Simulation summary

Task: estimate the r2SCAN result for a neutral vacant vanadium site (Va$_\text{V}$) (site 1 of 7) in orthorhombic V$_{15}$W in Cmmm, no. 65 (32 atoms per supercell).
Answer: average DOS within approximately ±0.4 eV of the Fermi level 1.494 states/eV per atom

Q: What does r²SCAN+D3(BJ) give for a sheet of monoclinic MgSnAt$_4$ in C2/m, no. 12 (2-layer slab)?
A: The IP is 5.29 eV.

Task: estimate the PET-OMAD-S (machine-learned potential) result for monoclinic Ca$_3$La$_6$B$_2$CSn$_3$ in C2/m, no. 12.
Answer: highest Gamma-point phonon wavenumber of the calculated cell 394.9 cm^-1 and enthalpy of mixing ΔH$_{mix}$ from the P4/mmm end members CaLa$_2$CSn and CaLa$_2$BSn -0.894 meV/atom

Task: estimate the AM05 result for the (100) surface of Cs2RbNbOF5 in I4mm (13.3 Å film) (remark: doubtful: the average over energy may be far from the value at the Fermi level itself, and can even change the other way).
Answer: average DOS within approximately ±0.2 eV of the Fermi level 0.544 states/eV per atom

Task: estimate the PET-MAD-S 1.6 (machine-learned potential) result for tetragonal Pb$_4$CdS$_5$ in I4/m, no. 87.
Answer: ΔE$_f$ -0.70 eV per atom

Q: What does rMS-RPBEl give for neutral interstitial Ca (Ca$_\text{i}$) in tetragonal ordered Sr$_{0.25}$Ca$_{0.75}$Au in P4/mmm, no. 123 (32-atom cell, μ$_i$ = μ$_i$(pure element)) (remark: doubtful: it includes the strain energy of another functional's geometry)?
A: The defect formation energy is 3.23 eV.

Task: estimate the HSE06 result for a (100)-oriented surface of orthorhombic ordered CdS$_{0.5}$Te$_{0.5}$ in Pmn2$_1$, no. 31 (10.9 Å thick film).
Answer: electron affinity 3.84 eV

Task: estimate the PBEsol+U result for tetragonal Ba$_2$CuWO$_6$ in I4/mmm, no. 139.
Answer: computed gap between the highest occupied and lowest unoccupied levels 1.172 eV

Task: estimate the r2SCAN result for cubic Mg$_6$SiCTe$_2$ in Fm-3m, no. 225.
Answer: ρ 3.458 g/cm³, avg. NN distance r$_{NN}$ 2.454 Å, length of lattice vector a 9.463 Å, average distance between C and its 6 nearest neighbours 2.185 Å and average distance between Si and its 6 nearest neighbours 2.546 Å

Task: estimate the PBEsol result for a (100)-oriented surface of tetragonal Sr$_2$Ti$_2$AsSbOF$_2$ in I4mm, no. 107 (4.0 Å thick film).
Answer: electron affinity 3.22 eV

Task: estimate the PBEsol result for Cu substituting for Fe in FeIr3 in Pm-3m (1 in 8) (remark: doubtful).
Answer: average DOS within approximately ±0.4 eV of the Fermi level 1.148 states/eV per atom, spin polarisation near the Fermi level 9.94 %, net magnetic moment of the simulation cell (spin only) 6.119 μ_B and largest atomic spin magnetic moment 2.428 μ_B

Q: What does PBEsol give for neutral interstitial O (O$_\text{i}$) in tetragonal ZnMnAsO in P4/nmm, no. 129 (32 atoms per supercell) (remark: doubtful)?
A: The net magnetic moment of the simulation cell (spin only) is 1.569 μ_B.

Task: estimate the r2SCAN result for a (110)-oriented surface of tetragonal Y$_5$PdCu$_4$ in P4/mmm, no. 123 (7.3 Å thick film).
Answer: avg. NN distance r$_{NN}$ 2.903 Å, film thickness (nucleus to nucleus) 4.958 Å and smallest interatomic separation 2.813 Å

Q: What does r2SCAN give for orthorhombic ordered Rb$_{0.5}$Li$_{0.5}$Cl in Cmcm, no. 63?
A: The volume per atom is 26.8 Å3/atom.

Task: estimate the HISS result for a (010)-oriented surface of orthorhombic Ta$_5$Mo in Cmmm, no. 65 (6.9 Å thick film).
Answer: work function 5.03 eV

Q: What does r²SCAN+SOC give for a neutral Au-on-Pd antisite (AuPd) (site 1 of 3) in monoclinic Pd$_5$AuIn$_6$ in P2/m, no. 10 (24-atom cell, μ$_i$ = μ$_i$(pure element)) (remark: doubtful: it includes the strain energy of another functional's geometry)?
A: The defect formation energy is 1.01 eV.